r2SCAN+rVV10 gives MgZn5O6 (No. 21) (uniaxially strained by -3% along [001]) a hole effective mass (harmonic mean over directions) of 0.640 m_e.
PBE gives TlGaZr2O6 (No. 38) a cell volume per atom of 15.0 Å^3/atom.
MACE-MPA-0 (machine-learned potential) gives Ru2CoNiSi8 (No. 12) a softest optical mode frequency at q = 0 (negative if unstable) of 85.74 cm-1.
PET-OMat-S (machine-learned potential) gives hexagonal LaH3O3 (No. 176) a cell volume per atom of 10.4 Å^3/atom.
MS2 predicts that a nanosheet of WMo2S4TeSe (remark: doubtful) has an EA of 3.70 eV.
As measured, NbAs (I41md) has a = 3.452, c = 11.68 Å (NbAs type) and a density of 7.93 g/cm³ (tetragonal). PBEsol gives niobium arsenide (NbAs) (No. 109) a cell length a of 3.441 Å, a cell length c of 11.57 Å, a ρ_calc of 8.135 g/cc, a mean nearest-neighbour distance of 2.602 Å, a min. Nb–1NN distance of 2.602 Å and a longest Nb bond length in the first coordination shell of 2.609 Å.
PBE+U predicts that GdPtGe3 (Cmmm) has a maximum atom-resolved spin moment of 6.920 μ_B.
PBEsol gives ScInGa2O6 (No. 146) (under biaxial strain of +2.25% in the (0001) plane, other dimensions fixed) (remark: doubtful) a hole effective mass (harmonic mean over directions) of 2.562 m_e and a strain energy E_s of 15.12 meV per atom.